Computed values

We ran PBE0-D3(BJ)//ωB97X-D3(BJ) on the gas-phase dissociative ionization e⁻ + SnCl3(dmae) → SnCl3 + dmae⁺ (rearranged) + 2 e⁻ (dmae: 2-dimethylaminoethoxo) (remark: not checked against measurements) and found that its thermochemical threshold energy at 0 K is 8.48 eV.

We ran rev-vdW-DF2//r²SCAN+rVV10 on the reaction Mo(MeCp)(CO)2(NO) → Mo(MeCp)(CO)(NO)* + CO* (Mo(MeCp)(CO)2(NO) = dicarbonyl(methylcyclopentadienyl)(nitrosyl)molybdenum) on pristine Cu(111) (cell footprint 0.88 nm²) (remark: r2SCAN+rVV10 missed its lab check on barriers; a lower path may exist; the saddle may be that of another motion) and found that its activation barrier (from the adsorbed state) is 0.48 eV and its transition-state energy (relative to the separated reactants) is -0.26 eV.

We ran r²SCAN-D4/SMD//B3LYP-D4 with no outer waters and a literature proton hydration energy on the solution-phase equilibrium [WF₆(OH)]⁻ ⇄ [WOF₆]²⁻ + H⁺ (solvent: water) (remark: the same calculation in ωB97M-V/SMD missed its lab check; the method's mean absolute error on like measurements is 4.0 log units) and found that its pKa at 25 °C is -4.3.

We ran PBE0-D3(BJ) on the gas-phase reaction Zr(NMe2)3(OEt) → Zr(NMe2)3(OH) + C2H4 (remark: not checked against measurements) and found that its activation enthalpy at 298 K (one step) is 272.4 kJ/mol and its activation entropy at 298 K and 1 bar (one step) is -5 J/(mol K).

When gaseous ZrCl3(dmp)⁻ (doublet, anion of: trichloro(3-dimethylaminopropyl)zirconium) is calculated with ωB97X-D3(BJ), the C-Zr-N angle is 74 degrees, the smallest Cl-Zr-Cl angle is 100 degrees, the largest Cl-Zr-Cl angle is 115 degrees, the smallest Cl-Zr-N angle is 83 degrees and the largest Cl-Zr-N angle is 158 degrees.

We ran rev-vdW-DF2//ωB97M-V on the gas-phase reaction Ni(Me-amd)2 → NiH(Me-amd) + CH3NC(CH3)NCH2 (Me-amd: N,N'-dimethylacetamidinate) (remark: the same calculation in ωB97M-V missed its lab check on main-group barriers; the saddle lies below the separated products; a bond opens before this saddle, over an unknown barrier; the products need a change of spin) and found that its activation enthalpy at 298 K (one step) is 100.6 kJ/mol.

We ran rev-vdW-DF2 on an antiparallel bilayer of SnS2 sliding from AbC AcB to AbC BaC stacking (under a vertical pressure of 1 GPa, sites lettered from the bottom, anions in capitals) (remark: not checked against measurements; sensitive to the choice of valence shells) and found that its energy of a shear domain wall (Frenkel-Kontorova model) is 0.931 eV/nm, its energy of a tensile domain wall (Frenkel-Kontorova model) is 1.508 eV/nm and its width of a tensile domain wall (Frenkel-Kontorova model) is 4.48 nm.

We ran r2SCAN on F diffusing interstitially in IrO₂ (P4₂/mnm, No. 136) (highest TS for [001] diffusion, F coordination: 4 Ir + 5 O) (remark: rough, from a coarse k-mesh) and found that its relaxation volume is 2.0 Å³.

When the reaction InI* + F* + HI(g) → InI2* + HF(g) at a top In atom (originally bonded to 3 O and 3 F) on fluorinated bixbyite In₂O₃(111), F areal density 3.4 × 10¹⁴ cm⁻² (simulation cell with a 1.78 nm² cross-section parallel to the surface) is calculated with RPBE//r²SCAN+rVV10 (remark: not checked against measurements; a state may be metastable), the reaction energy of the ligand's uptake is -0.08 eV.

We ran scalar-relativistic r²SCAN on a two-atom system of uncharged Sc and Te in free space (lowest-energy spin-unrestricted solution found) and found that its expectation value of S² (2 Å apart) is 0.76 and its expectation value of S² (2.2 Å apart) is 0.76.

When tetrakis(dimethylamido)hafnium adsorbed on a full inhibitor layer of acetic acid (bound by AcOH + OH* → C2H3O2* + H2O; 4.1 per nm²), less one molecule per cell, on amorphous TiO2 with 4.1 OH per nm² (1.46 nm² cell) is calculated with transition-state theory on HSE06-D3(BJ)//r²SCAN+rVV10 (remark: not checked against measurements; one patch of a glass that a learned potential made; with estimated vibrations), the log10 of the rate constant of molecular desorption in s⁻¹ (150 °C) is 10.4 and the log10 of the rate constant of molecular desorption in s⁻¹ (250 °C) is 12.8.

We ran RPBE ΔSCF on r²SCAN+rVV10 geometries on an N atom (in C5H16NSi2; bonded to H and 2 Si, and to Ru of the surface) of reacted SiMe3(NHSiMe3) (split into C5H16NSi2 (on Ru) and CH3 (on Ru)) on bare Ru(0001) surface (coverage = 0.99/nm2) (remark: its lab check passed, but had no case like this; other products may be lower) and found that its core-level N 1s binding energy (from the Fermi level, calibrated to one measured line) is 397.96 eV.

When an added Cu atom in a-InGaZnO₄ (q = +1 e, averaged over the simulation cells) is calculated with r2SCAN (remark: not checked against measurements; a learned potential made the glass; a lower path may be missing), the barrier to migrate 10 Å from its lowest site is 1.84 eV.

We ran HSE06 on an O atom (bonded to 2 Al at 1.80 to 1.88 Å and 1 Zn at 1.90 Å; 2.8 Å from the defect's centre; 0.1 Å into the amorphous InGaZn4O7 from the interface) at C on O's site with added H (charge +4; spin moment 1 μB; 1.6 Å into the amorphous InGaZn4O7 from the interface) in a stack of amorphous Al₂O₃/amorphous InGaZn₄O₇ heterostructure (remark: one small model of the interface; includes a wider rearrangement of the stack; a lower structure may be missing) and found that its intrinsic-atomic-orbital (IAO) charge of O (ground state) is -1.01 e.

When a surface Hf atom (bonded to 6 O, and to Cl of the adsorbate; 3.3 Å below the adsorbate-free surface's top heavy atom) beside intact adsorbed BCl3 on a-HfO₂ (6.7 OH/nm²) (coverage = 0.84/nm2) is calculated with HSE06 ΔSCF on r²SCAN+rVV10 geometries (remark: its lab check passed, but had no case like this; one small patch, and a learned potential made the glass; a bond of the surface opens; less sure for a transition metal in a compound), the core-level Hf 4f7/2 binding-energy shift (relative to the substrate's own line) is 0.39 eV.

When Ge at an interstitial site (Geᵢ) in Si (net charge 0 e) is calculated with r2SCAN (remark: such values missed their lab check; one k-point can split like atoms by about 0.3 eV; the frozen core may make Si's shifts 10 to 20% too large), the initial-state Si 2p binding-energy shift from the perfect crystal (one atom 3.6 Å from the defect's centre, the higher in value of 2 sorts there) is 0.24 eV, the initial-state Si 2p binding-energy shift from the perfect crystal (mean over 2 atoms 4.0 Å from the defect's centre) is -0.02 eV, the initial-state Si 2p binding-energy shift from the perfect crystal (mean over 4 atoms 4.4 Å from the defect's centre) is 0.06 eV and the initial-state Si 2p binding-energy shift from the perfect crystal (one atom 6.2 Å from the defect's centre) is -0.15 eV.

We ran LAK on r²SCAN geometries on a Zn atom (bonded to 5 O; 3.02 Å from the defect) at an O vacancy holding one H (charge +1; as H on metal; the missing O was bonded to 3 In and 1 Zn; nearest metals Zn at 1.8 Å, In at 2.2 Å, In at 2.3 Å, In at 2.5 Å and Zn at 3.0 Å) in a-InGaZnO₄ (remark: such values missed their lab check; a learned potential made the glass) and found that its quadrupole coupling C_Q of ⁶⁷Zn is 18.1 MHz.

When the reaction GeH4(g) → GeH3* + H* (dissociative adsorption; GeH3 goes to the C atom and H to the Si atom) at an atom of a step's edge and a top atom bonded to it (bare Si and bare C) on otherwise hydrogen-terminated 4H-SiC(0001̄) surface with steps one bilayer high (cell cross-section 2.62 nm² parallel to the surface) is calculated with transition-state theory on r²SCAN+rVV10 (remark: this method missed its lab check on barriers), the log10 of the rate of crossing the barrier in s⁻¹ (from the gas at 1 Torr, per free site, 1100 °C) is 2.5, the log10 of the rate of crossing the barrier in s⁻¹ (from the gas at 1 Torr, per free site, 1350 °C) is 2.6 and the log10 of the rate of crossing the barrier in s⁻¹ (from the gas at 1 Torr, per free site, 1600 °C) is 2.7.

When the reaction SiF2I2* → SiF2I* + I* on Si-terminated C49-TiSi2(021) (axes a < c < b) is calculated with optB88-vdW//rev-vdW-DF2 (remark: not checked against measurements; a pose with a barely broken bond is lower), the reaction energy (each species adsorbed separately) is -1.36 eV.

When gaseous Hf(OtBu)4 is calculated with PBE0-D3(BJ), the dipole moment is 0.40 D, the HOMO energy is -7.34 eV, the calculated HOMO-LUMO gap is 6.98 eV, the zero-point energy is 1314.9 kJ/mol, the standard entropy at 298 K is 841 J/(mol K) and the harmonic wavenumber of the strongest infrared band is 1232 cm-1.

When an O atom (bonded to 4 Zn; 3.93 Å from the defect) at interstitial H (charge +1; as a hydroxyl; nearest metals Zn at 2.5 Å, Zn at 2.7 Å, Zn at 2.8 Å, Ga at 2.8 Å and Ga at 3.1 Å) in Ga-Zn-O in the amorphous phase (Ga:Zn at. ratio 1:2) is calculated with r2SCAN (remark: not checked against measurements; a learned potential made the glass; includes a lasting rearrangement of the glass; without the cell's charged background, about 0.2 eV higher per unit of positive charge; with the core hole its sign may differ), the initial-state O 1s binding-energy shift (relative to its element's mean in the defect-free film) is 0.03 eV and the initial-state O 1s binding-energy shift (relative to the same atom without the defect) is 0.09 eV.

When a single Rh adatom at a B step (with a triangular microfacet), with Ru in every second site of its edge, of Rh(111) is calculated with transition-state theory on r²SCAN+rVV10 with PBEsol's prefactor (remark: this method missed its lab check on barriers; the program warned about an electronic state; the slab's magnetism may be an artefact; the added element's arrangement is assumed), the rate per path of descending the step by a hop (25 °C) is 2.6e+07 s⁻¹, the rate per path of descending the step by a hop (100 °C) is 2.4e+08 s⁻¹, the rate per path of descending the step by a hop (250 °C) is 3.1e+09 s⁻¹ and the rate per path of descending the step by a hop (400 °C) is 1.3e+10 s⁻¹.

When the reaction TiNF2* + H* → TiNF* + HF* on N/Ti-terminated TiN(100) is calculated with harmonic transition-state theory on rev-vdW-DF2 (remark: this method missed its lab check on barriers; freeing the products takes more than this barrier; a reactant or product has no intact minimum), the log10 of the forward rate constant in s⁻¹ (200 °C, per site at unit coverages) is -10.3, the log10 of the forward rate constant in s⁻¹ (300 °C, per site at unit coverages) is -6.1 and the log10 of the forward rate constant in s⁻¹ (400 °C, per site at unit coverages) is -3.2.

We ran r²SCAN+rVV10 on antipolar orthorhombic ZrO₂ (space group Pbca) in which lanthanum and silicon substitute for 6.25% and 3.12% of the cations, respectively, and 1.56% of the oxygen sites are left empty to compensate (zero external stress, random alloy modelled by one Zr₂₉La₂SiO₆₃ SQS) (remark: not checked against measurements) and found that its energy relative to the polar Pca21 phase is -2.1 meV per formula unit.